With ωB97X-D3(BJ), we obtain for the transition state of the gas-phase ligand exchange Ir(acac)(CO)2 + Al(CH3)3 → Ir(CH3)(CO)2 + Al(acac)(CH3)2 (singlet path; acac: acetylacetonate) an Ir-O distance (breaking bond) of 2.08 Å, a MBO of the breaking Ir–O bond of 0.54, an Al-C distance (breaking bond) of 2.03 Å, a MBO of the breaking Al–C bond of 0.85, an interatomic distance R(Ir-C) of the incipient bond of 2.56 Å and a MBO(Ir···C) for the bond being formed of 0.23.
With r2SCAN+rVV10, we obtain for a single Co adatom on the Cu(100) surface alloy with 25 at.% In in the outermost layer (remark: not checked against measurements; the adatom is metastable, as it's lower once it enters or rearranges the surface; the added element's arrangement is assumed) a hopping diffusion barrier E_hop along the lowest-barrier direction of 0.565 eV and an exchange-mechanism migration barrier of the adatom at the surface of 0.339 eV.
With HSE06 on r2SCAN geometries, we obtain for an O atom (bonded to 1 Ga and 3 Zn; 3.03 Å from the defect) at an O vacancy holding two H (charge +2; as one H on metal and a hydroxyl; the missing O was bonded to 1 In, 1 Ga and 2 Zn; nearest metals Ga at 1.8 Å, In at 2.1 Å, Zn at 2.4 Å, Zn at 2.5 Å and In at 3.5 Å) in amorphous InGaZnO4 (cooled at 270 K/ps) (remark: such values missed their lab check; a learned potential made the glass; the sign means little, as η is near 1) a ¹⁷O QCC (C_Q) of 2.81 MHz.
With HSE06 hybrid DFT, we obtain for a Ga vacancy paired with H at an interstitial site in wurtzite GaN (#186) (charge +1, spin 3/2, about Cs symmetry, nucleus: Ga with 4 N at 1.93 to 1.94 Å, 1.94 Å from the atom with the most spin, mean of 2 alike, the lower in isotropic coupling's size of 2 such) (remark: a state with opposed spins is lower; the ground state is unsure; the isotropic part lacks core polarization) a ⁶⁹Ga isotropic hyperfine coupling of -35.1 MHz and a ⁶⁹Ga anisotropic hyperfine parameter b (A∥ = a + 2b) of -0.34 MHz.